Simulation summary

crystal; space group; method; D(E_F) [per eV per atom]
tetragonal SnPt₅Mn; P4/mmm, no. 123; DFT-r2SCAN; 0.51
monoclinic CuPtFe; P2₁/m, no. 11; DFT-r2SCAN; 0.49
tetragonal Ga₄ZnRh; I4/mcm, no. 140; DFT-r2SCAN; 0.38
tetragonal Zn₄Cu₅; I4/mmm, no. 139; DFT-r2SCAN; 0.27
monoclinic Pt₂Ni₅Co; C2/m, no. 12; DFT-r2SCAN; 1.00
orthorhombic PtHfGe; Pnma, no. 62; DFT-r2SCAN; 0.050
Pd4Pt7In; P-1; DFT-r2SCAN; 1.29
rock-salt scandium arsenide; -; DFT-r2SCAN; 0.11